DFT results

At the the bands' velocities (r²SCAN, with PBEsol's spin-orbit correction) level, La3HgO2 [Immm] shows a plasma energy in r2SCAN, with any correction for spin-orbit coupling of 3.18 eV.